| Crystal | Space group | Case | Theory | Remark | Result |
|---|---|---|---|---|---|
| Rb$_{2}$ZnGeSe$_{4}$ | #121 | at 600 K | r2SCAN+rVV10 | - | median mean free path of heat carriers 5.7 nm; median group speed of heat-conducting phonon modes 1.7 km s⁻¹; median lifetime of heat-carrying phonons 3.4 ps |
| La$_{2}$ScSbO$_{7}$ | #74 | - | r²SCAN | - | root-mean-square displacement of antimony atoms along a at 298 K 0.052 angstrom; rms displacement u$_{rms}$ of Sb along [010] at T = 298 K 0.051 angstrom; √⟨u_c²⟩ of Sb at 298 K 0.052 angstrom; root-mean-square displacement of oxygen atoms along a at 298 K 0.078 angstrom; rms displacement u$_{rms}$ of O along [010] at T = 298 K 0.077 angstrom; √⟨u_c²⟩ of O at 298 K 0.078 angstrom |
| K$_{2}$Au$_{2}$SnS$_{4}$ | #2 | conduction electrons | HSE06 + SOC | - | Seebeck coefficient (1e+18 cm⁻³ doping, 600 K) -492 μV K⁻¹; Seebeck coefficient (1e+19 cm⁻³ doping, 600 K) -297 μV K⁻¹; Seebeck coefficient (1e+20 cm⁻³ doping, 600 K) -127 μV K⁻¹; Seebeck coefficient (1e+21 cm⁻³ doping, 600 K) -64 μV K⁻¹ |
| AgNiF$_{3}$ | #63 | - | r2SCAN+U | without LO-TO splitting | top zone-centre optical mode 492 1/cm |
| Ba$_{7}$Ti(BO$_{3}$)$_{6}$ | #148 | - | r²SCAN | - | F$_{vib}$ including zero-point energy at 50 K 82 meV per atom; F$_{vib}$ including zero-point energy at 100 K 80 meV per atom; F$_{vib}$ including zero-point energy at 200 K 68 meV per atom; F$_{vib}$ including zero-point energy at 298 K 49 meV per atom; F$_{vib}$ including zero-point energy at 600 K -42 meV per atom; F$_{vib}$ including zero-point energy at 1000 K -215 meV per atom |
| MgMnP$_{2}$O$_{7}$ | #5 | - | r2SCAN+U | - | mean onsite force constant of the magnesium atoms 156 N/m; mean onsite force constant of the manganese atoms 136 N/m; mean onsite force constant of the phosphorus atoms 1019 N/m; mean onsite force constant of the oxygen atoms 367 N/m |
| YNbO$_{4}$ (yttrium niobate) | #13 | at 600 K | r²SCAN | - | frequency at 50% cumulative lattice thermal conductivity 91 1/cm; frequency at 90% cumulative lattice thermal conductivity 382 1/cm |
| MgMo$_{2}$O$_{2}$(PO$_{4}$)$_{2}$ | #1 | - | HSE06 | - | electronic part of the relative permittivity (ε$_{el}$) 4.89; refr. index 2.21; n$_{max}$ − n$_{min}$ 1.099; R (below E$_{g}$) 0.142; electronic polarizability volume 25.3 Å³ per formula unit |